{"compound": "amorphous In-Ga-Zn oxide (In:Ga:Zn = 1:1:4)", "system": "O atom (neighbours Ga at 1.89 Å (which has 4 O), Zn at 1.91 Å (4 O), In at 2.13 Å (5 O); 2.3 Å from the defect) at an O vacancy (charge +2; the missing O was bonded to 1 In, 1 Ga and 1 Zn; nearest metals In at 2.3 Å, Zn at 2.5 Å, Ga at 2.7 Å, In at 3.4 Å and In at 3.5 Å), 1 eV broadening, energy scale calibrated to ZnO's measured peak", "method": "LAK with a full core hole on r2SCAN geometries", "remark": "such values missed their lab check; a learned potential made the glass", "E_onset (O K-edge, σ = 0.25 Mb) [eV]": 531.53, "O K-edge XAS intensity-weighted average energy (IWAE, 528–548 eV) [eV]": 538.55, "photon energy of the 1st of 3 absorption maxima at the oxygen K edge [eV]": 534.2, "E_peak (O K-edge XAS, 2nd of 3 peaks) [eV]": 536.7, "E_peak (O K-edge absorption, peak 3 of 3) [eV]": 544.5}